Simulation summary

At the r²SCANh level, NaLiCdSe2 (space group P3m1, #156) shows a total magnetic moment per atom of 0.00 Bohr magnetons per atom.